DFT results

| Crystal | Space group | Theory | E_form [eV/atom] |
|---|---|---|---|
| BaAuGa3 | I4mm, No. 107 | r²SCAN | -0.6 |